Crystal & Symmetry & System & Functional & Enthalpy of formation [eV/atom] & observed \\
\hline
Li3Lu3Te2O12 & R3 & - & HSE06 & -2.30 & - \\
rhombohedral Cr$_{5}$S$_{7}$Cl & R3m & - & PBE & -0.70 & - \\
BaCoF4 & Cmc21 & - & r2SCAN+U & -3.29 & - \\
NbVC2 & I41/amd & no spin & r2SCAN & -0.51 & - \\
monoclinic K$_{3}$NaFeCl$_{6}$ & P2$_{1}$/m & - & r2SCAN+U+rVV10 & -1.83 & - \\
CoMn2WO6 & R3 & - & r2SCAN+U & -1.97 & - \\
laurionite (lead hydroxide chloride) & - & - & r2SCANh & -1.29 & formation enthalpy = -110.1 kcal/mol (laurionite) \\
tetragonal Cs$_{3}$W$_{2}$NCl$_{10}$ & I4/mmm & - & r2SCAN+U+rVV10 & -1.51 & - \\